DFT results

| Compound | Space group | Case | Method | Remark | Result | measured |
|---|---|---|---|---|---|---|
| Al10NiMgTl2F36 | P-1 | - | r²SCAN | - | formation energy -3.62 eV atom⁻¹ | - |
| TaNi2BO6 | Pnma | - | r²SCAN+U | - | maximum local magnetic moment 1.69 μB; magnetisation μ0M 0.00 T; lowest energy among non-FM spin configurations, referenced to FM -2 meV per magnetic atom | - |
| ordered Cd0.5Zn0.5P2(001) surface | P4_1 | - | r²SCAN | - | γ_surf 0.55 J/m² | - |
| GaCrB2O6 | R-3 | - | r²SCAN | - | cell volume per atom 8.6 Å³ per atom | - |
| rock-salt cadmium(II) telluride(331) surface | Fm-3m | - | r²SCAN+rVV10 | - | γ_surf 0.42 J/m² | - |
| HgGeS | Imm2 | - | r²SCAN+rVV10 | - | ρ 6.78 g cm⁻³; ΔE vs. competing phases 64 meV atom⁻¹; cohesive energy (E_coh) 2.75 eV atom⁻¹ | - |
| Ni2BaP8 | I4/mmm | - | r²SCAN | - | total magnetic moment per atom 0.00 μB per atom | - |
| AlN | F-43m | temperature: 300, grain: 20 | GGA-PBEsol | - | PBEsol phonon thermal conductivity in the c direction at 300 K from the Boltzmann transport equation 288.79 W/(m·K) | AlN (phase not stated): thermal conductivity = 180 W/(m K) (ceramic, sintered with 8% Y2O3, yttrium aluminate second phase) |
| Zr2GeO6 | Pbcn | - | r²SCAN | - | total magnetic moment per atom 0.00 μB per atom | - |
| germanium monoarsenide (GeAs) | R3m | carriers: holes, per-atom: 0.05 | r²SCAN | - | superconducting Tc at 0.05 holes/atom (r2SCAN) 0.0 K; anisotropic Tc at a doping of 0.05 holes per atom (r2SCAN) 0.0 K; e-ph coupling parameter for 0.05 doped holes per atom using the r²SCAN functional 0.21; logarithmic average phonon frequency ω_log at 0.05 holes per atom in r2SCAN 8.1 meV | - |
| Ga5SrSi | P4/mmm | - | r²SCAN | - | total magnetic moment per atom 0.00 μB per atom | - |
| Cu3Ir2 | R-3m | - | GGA-PBEsol | - | ρ 15.03 g cm⁻³; ΔE vs. competing phases 72 meV atom⁻¹; density of states at the Fermi energy 0.61 per eV per atom | - |
| cobalt titanium trioxide (CoTiO3) | R3c | - | HSE | - | calculated smallest direct band-gap energy Eg,dir 3.38 eV | - |
| TaCuLi2Se4 | P-42m | - | HSE | - | calculated band gap 2.85 eV | - |
| HfGeTe | P4/nmm | - | r²SCAN+rVV10 | - | incompressibility 101 GPa | - |
| Na6Cu3Ti2GeO12 | Pc | - | r²SCAN+U | the magnetic order is undecided | maximum local magnetic moment 0.72 μB; magnetisation μ0M 0.11 T; lowest energy among non-FM spin configurations, referenced to FM 0.0 meV per magnetic atom | - |
| In6Cd7Si4As16(321) surface | I-43m | - | r²SCAN+rVV10 | perhaps lowered by a distortion | γ_surf 0.70 J/m² | - |
| TiAl2MgO6 | R3 | - | r²SCAN+U | - | cell volume per atom 9.3 Å³ per atom | - |
| Nb2CdTl4O8 | C2 | - | HSE | - | total magnetic moment per atom 0.00 μB per atom | - |
| NaCuAl2Te4 | C2 | - | r²SCAN+rVV10 | - | max. AOFM for longitudinal acoustic waves 15.93 10⁻¹⁵ s³/kg; highest value of the Brillouin figure n⁷p²/(ρv) 483.1 10⁻⁹ m² s/kg; pressure dependence of the mean index of refraction d⟨n⟩/dP 6.74 10⁻³ per GPa; max. stress optical coefficient (SOC) 64.9 per TPa | - |
| SrSe3 | P-42_1m | temperature: 300 | Boltzmann equation in r²SCAN+rVV10 | - | BTE-calculated mean phonon thermal conductivity κph at 300 K using the r²SCAN functional 1.14 W/(m·K); lattice thermal conductivity along the least conductive direction at 300 K (BTE, r2SCAN) 1.13 W/(m·K); r2SCAN Boltzmann-transport lattice thermal conductivity anisotropy (highest/lowest direction) at 300 K 1.02; mean relative phonon linewidth at 300 K (dispersion-corrected r2SCAN) 3.4 %; wave-like tunneling fraction of the lattice thermal conductivity at 300 K from r2SCAN with van der Waals corrections 11 % | - |
| Ti2BiNaO2F8 | P1 | - | r²SCANh | - | cell volume per atom 14.3 Å³ per atom | - |
| mercury diiodate (Hg(IO3)2) | P2_1/c | - | r²SCAN+rVV10 | - | max. AOFM for longitudinal acoustic waves 62.00 10⁻¹⁵ s³/kg; highest value of the Brillouin figure n⁷p²/(ρv) 434.3 10⁻⁹ m² s/kg; pressure dependence of the mean index of refraction d⟨n⟩/dP 18.32 10⁻³ per GPa; max. stress optical coefficient (SOC) 68.84 per TPa | - |
| SnCuPd2(111) surface | P4/mmm | - | r²SCAN | - | γ_surf 1.02 J/m² | - |
| Ge3Te2Se | P3m1 | - | r²SCAN+rVV10 | - | incompressibility 39 GPa | - |
| SnCdCs2Te4 | I-42m | - | HSE | - | calculated smallest direct band-gap energy Eg,dir 2.10 eV | - |
| Mn3TlRbTe4 | Pbam | - | r²SCAN+rVV10 | - | cell volume per atom 31.7 Å³ per atom | - |
| RaThAuHgPb2 | P3m1 | - | anisotropic Eliashberg theory in r²SCAN | - | r2SCAN superconducting critical temperature from the anisotropic Eliashberg equations 0.0 K | - |
| Sn2PbGeTe4 | Pm | - | Boltzmann equation in r²SCAN+rVV10 | - | Wigner coherence term as a fraction of the total lattice thermal conductivity at 300 K (r2SCAN, Boltzmann transport) 7.13 %; r2SCAN Boltzmann-transport lattice thermal conductivity anisotropy (highest/lowest direction) at 300 K 3.44; lattice thermal conductivity along the least conductive direction at 300 K (BTE, r2SCAN) 0.45 W/(m·K); average phonon linewidth-to-frequency ratio at 300 K from the Boltzmann transport equation with r2SCAN 2.40 %; BTE-calculated mean phonon thermal conductivity κph at 300 K using the r²SCAN functional 1.01 W/(m·K) | - |
| ScLuTe2 | P-3m1 | - | r²SCAN+rVV10 | - | cell volume per atom 26.3 Å³ per atom | - |
| LaSrC4 | I4_1/amd | - | revTPSS | - | calculated band gap 0.00 eV | - |
| Cs3P3O2F16 | P-1 | - | r²SCAN+rVV10 | - | cell volume per atom 15.1 Å³ per atom | - |